Calculated properties

We ran HSE06 + SOC on Ge/Si1−xGex (x = 0.8125), (001) orientation, at the in-plane lattice constant of Si0.03Ge0.97 and found that its conduction band offset (Si0.1875Ge0.8125 relative to Ge) is -0.00425 eV, its valence band offset (Ge relative to Si0.1875Ge0.8125) is 0.129 eV, its theoretical Eg(Ge) is 0.715 eV and its theoretical Eg(Si0.1875Ge0.8125) is 0.839 eV.
When Fm-3m LiI(100) on F-43m AlSb(100), fit 2 is calculated with r2SCAN+rVV10, the work of interfacial separation is 0.502 J m⁻², the shortest film–substrate distance is 2.83 Å and the interface dipole Δ is -1.61 eV.
We ran r2SCAN+rVV10 with HSE06 band edges on the SrTiO3(100) (Pm-3m)/In2S3(001) (I41/amd) heterojunction and found that its valence band offset (SrTiO3 relative to In2S3) is -0.990 eV and its conduction band offset (SrTiO3 relative to In2S3) is 0.414 eV.
When a-Hf2Ta2O9/GaN is calculated with r2SCAN with hybrid band edges (remark: a learned potential made the glass; this method failed a lab check: barrier for electrons), the conduction band offset (barrier for electrons) is 1.38 eV.
We ran r²SCAN on ErZrIr6(113) surface (P4/mmm) and found that its surface energy per unit area is 2.39 J m⁻².
When ZnS(100) (F-43m) covered by LiCl(100) (Fm-3m) is calculated with r2SCAN+rVV10, the work of interfacial separation is 0.304 J m⁻², the shortest film–substrate distance is 2.50 Å and the interface dipole Δ is -1.15 eV.
When the PbZrO3(001) (Pbam)/KN3(001) (I4/mcm) heterojunction is calculated with r2SCAN+rVV10 with HSE06 band edges, the valence band offset (PbZrO3 relative to KN3) is 1.31 eV and the conduction band offset (PbZrO3 relative to KN3) is -0.679 eV.
We ran r2SCAN+rVV10 on P42/mnm TiO2(100) on C2/m Al2O3(100) and found that its work of interfacial separation is 0.695 J m⁻², its shortest film–substrate distance is 1.88 Å and its interface dipole Δ is 0.478 eV.